DFT results

transition state of the gas-phase protolysis Ru(Me-amd)2(CO)2 + CH3OH → Ru(Me-amd)(CH3O)(CO)2 + HMe-amd, singlet path; HMe-amd: N,N'-dimethylacetamidine, Me-amd: N,N'-dimethylacetamidinate by ωB97X-D3(BJ) => Ru-N distance (breaking bond) 2.08 angstrom, Ru-N Mayer bond order (breaking bond) 0.71, H-O distance (breaking bond) 1.00 angstrom, H-O Mayer bond order (breaking bond) 0.89, d(Ru–O) of the forming bond 2.83 angstrom, Mayer bond order of the forming Ru-O bond 0.13
gas-phase protolysis Ru(MeCp)2 + N2H4 → Ru(NH2NH)(MeCp) + MeCpH, MeCpH: 1-methylcyclopentadiene by ωB97X-D3(BJ) => length of the new ruthenium–nitrogen bond in the first reaction product 1.89 angstrom, Mayer bond order of the new Ru-N bond in the first product 1.03, partial atomic charge (Hirshfeld) on Ru in product 1 0.26 e, r_H–C (new bond in product 2) 1.11 angstrom, MBO(H–C) for the new bond in the second product 0.92